Simulation summary

Ta12NbO33 (110) in #5, top layer a half layer of O, then 2 O and Ta by r2SCAN meta-GGA -> work function 7.14 eV
Hf2GaSb3 in P-4m2, (001) surface, ending in Sb over Hf by r2SCAN meta-GGA -> work function 4.80 eV
SrMgPdSn2 in P4/nmm, (100) surface, ending in SrMgPdSn2 over SrMgPdSn2 by r2SCAN meta-GGA -> work function 3.86 eV
Pt4B (0001) in #166, top layer 2 Pt, then B by r2SCAN meta-GGA -> work function 5.51 eV
CoPd7 (101) in #139, top layer Pd, then Pd and Co by r2SCAN meta-GGA -> work function 4.81 eV
CoPd2Pt2 (101) in #139, top layer a half layer of Co, then Pd by r2SCAN meta-GGA -> work function 4.77 eV
alpha-B (0001), top layer B, then B and B by r2SCAN meta-GGA -> work function 6.00 eV [lab value: B (phase not stated): work function 4.5 eV (photoelectric)]
Ta2NbMoB4 in Amm2, (001) surface, ending in 2 Ta over 2 B by r2SCAN meta-GGA -> work function 4.20 eV